First-principles data

cubic YAgGe (space group F$\bar{4}$3m, cubic), at T = 600 K / r²SCAN / frequency below which heat is carried in 100 nm grains (50%) 45 cm-1 / frequency below which heat is carried in 100 nm grains (90%) 139 cm-1
rhombohedral MgS (space group R3m, rhombohedral), at T = 600 K / r²SCAN / frequency below which heat is carried in 100 nm grains (50%) 116 cm-1 / frequency below which heat is carried in 100 nm grains (90%) 218 cm-1
orthorhombic AgMnPdO$_4$ (space group Imma, orthorhombic), at T = 300 K / r2SCAN+U / frequency below which heat is carried in 100 nm grains (50%) 100 cm-1 / frequency below which heat is carried in 100 nm grains (90%) 321 cm-1
monoclinic PbO$_2$ (space group C2/m, monoclinic), at T = 300 K / r²SCAN / frequency below which heat is carried in 100 nm grains (50%) 72 cm-1 / frequency below which heat is carried in 100 nm grains (90%) 196 cm-1
NdCrOSe2 (space group C2/m), at 600 K / r²SCAN / frequency below which heat is carried in 100 nm grains (50%) 77 cm-1 / frequency below which heat is carried in 100 nm grains (90%) 162 cm-1
tetragonal BaMgPF (space group P4/nmm, tetragonal), at T = 300 K / r²SCAN / frequency below which heat is carried in 100 nm grains (50%) 94 cm-1 / frequency below which heat is carried in 100 nm grains (90%) 237 cm-1
cubic ZnCoFe$_4$O$_8$ (space group F$\bar{4}$3m, cubic), at T = 600 K / r2SCAN+U / frequency below which heat is carried in 100 nm grains (50%) 89 cm-1 / frequency below which heat is carried in 100 nm grains (90%) 241 cm-1
monoclinic Ba$_2$ZnGeO (space group P2$_1$/m, monoclinic), at T = 300 K / r2SCAN+rVV10 / frequency below which heat is carried in 100 nm grains (50%) 44 cm-1 / frequency below which heat is carried in 100 nm grains (90%) 105 cm-1
cubic BaRuO$_3$, at T = 600 K / r²SCAN / frequency below which heat is carried in 100 nm grains (50%) 114 cm-1 / frequency below which heat is carried in 100 nm grains (90%) 317 cm-1
orthorhombic LiSrBi (space group Pnma, orthorhombic), at T = 300 K / r2SCAN+rVV10 / frequency below which heat is carried in 100 nm grains (50%) 51 cm-1 / frequency below which heat is carried in 100 nm grains (90%) 78 cm-1
RbSmP4O12 (space group C2/c), at 300 K / r²SCAN / frequency below which heat is carried in 100 nm grains (50%) 56 cm-1 / frequency below which heat is carried in 100 nm grains (90%) 398 cm-1
monoclinic BaMg$_2$Ga$_2$N$_4$ (space group Cm, monoclinic), at T = 300 K / r²SCAN / frequency below which heat is carried in 100 nm grains (50%) 99 cm-1 / frequency below which heat is carried in 100 nm grains (90%) 298 cm-1
ScIn(AsO4)2 (space group I-4m2), at 300 K / r²SCAN / frequency below which heat is carried in 100 nm grains (50%) 94 cm-1 / frequency below which heat is carried in 100 nm grains (90%) 239 cm-1
SnGeSe2 (space group Pmc21), at 300 K / r2SCAN+rVV10 / frequency below which heat is carried in 100 nm grains (50%) 50 cm-1 / frequency below which heat is carried in 100 nm grains (90%) 139 cm-1
rhombohedral Zn$_2$CrV$_3$O$_8$ (space group R$\bar{3}$, rhombohedral), at T = 600 K / r2SCAN+U / frequency below which heat is carried in 100 nm grains (50%) 100 cm-1 / frequency below which heat is carried in 100 nm grains (90%) 248 cm-1
tetragonal Ba$_2$SrSc$_2$O$_6$ (space group I4/mmm, tetragonal), at T = 300 K / r²SCAN / frequency below which heat is carried in 100 nm grains (50%) 99 cm-1 / frequency below which heat is carried in 100 nm grains (90%) 358 cm-1